Calculated properties

Calculations on a surface Si atom (bonded to 3 Si, and to Ge of the adsorbate; 0.3 Å below the adsorbate-free surface's top heavy atom) beside reacted GeH4 (split into GeH3 (on Si) and H (on Si)) on bare Si(100) slab with p(2×2) dimer buckling (coverage = 0.85/nm2) with HSE06 ΔSCF on r²SCAN+rVV10 geometries (remark: its lab check passed, but had no case like this; other products may be lower) yield a Si 2p3/2 binding energy (referenced to the vacuum level of the adsorbate-free surface, calibrated to one measured line) of 104.59 eV and a Si 2p3/2 relative binding energy (substrate line set to zero) of 0.29 eV.